Formula, Space group, Case, Functional, Remark, Result
BBaF2GaO3, P63/m, chlorine substitutional on oxygen (Cl_{O}), DD-RSH-CAM, -, transition level above valence band (+1/-1) 7.61 eV; transition level below conduction band (+1/-1) 2.08 eV
alpha-quartz SiO2, P3221, F on O's site next to a vacancy of O, PBE0, -, binding energy (positive if they attract) (F_O(+1) + v_O(0) → F_O–v_O(+1)) 0.23 eV; binding energy (positive if they attract) (F_O(-1) + v_O(0) → F_O–v_O(-1)) 0.21 eV
Nb2Pt3, Immm, -, r²SCAN, -, states at Fermi level with spin-orbit coupling 0.57 per eV per atom; cohesive energy with spin-orbit coupling 6.34 eV/atom
NbRh, P2/m, "(1 0 -1)-oriented surface, Nb-terminated, with Rh beneath and, on the other side, Rh-terminated, with Nb beneath", r²SCAN, -, mean surface energy 2.49 J/m²; mean tensile surface stress averaged over directions 1.8 N/m
MgH4C4O6, C2/c, "(11-1) surface, ending in MgH over 2 O", r²SCAN, -, outer atoms move out from slab middle (H) -0.04 Å; outer atoms move out from slab middle (Mg) -0.44 Å
stannite silver zinc tin sulfide, -, sulfur-site vacancy (V_{S}), HSE06, further charges may be stable, transition level above valence band (+1/0) 0.21 eV; transition level below conduction band (+1/0) 1.13 eV
AgF6NiZn, C2/c, "(0 1 0)-oriented surface, Zn-terminated, with 2 F and NiF2 beneath", r2SCAN+U, -, surface energy 0.5 J/m2
Ag2In2SSe3, C2, "sulfur-site vacancy (V_{S}), at the defect's most favorable μ limit", r2SCAN+rVV10 with HSE06 band edges, -, formation energy with Fermi level in mid gap 1.49 eV
Ag2ScInO4, P-3m1, In on Ag's site, HSE06, further charges may be stable, transition level above valence band (+2/+1) 0.95 eV; transition level below conduction band (+2/+1) 1.23 eV; transition level above valence band (+1/0) 1.36 eV; transition level below conduction band (+1/0) 0.82 eV
pyrochlore scandium disilicate, -, "oxygen-site vacancy (V_{O}), at (0.43, 0.12, 0.12), Wyckoff 48f, defect E_form minimized over allowed chemical potentials", r2SCAN with HSE06 band edges, further charges may be stable, formation energy with Fermi level in mid gap -0.17 eV
CeSn3, Pm-3m, "(110) surface, ending in half a plane of Sn over CeSn", r²SCAN, -, moment within spheres of topmost atoms (Ce) 1.02 μB
MoNbO6Sr2, C2/m, "(1 1 -1)-oriented surface, O-terminated, with NbMoO2 beneath, from the bulk band edges", HSE06, -, electron affinity 2.4 eV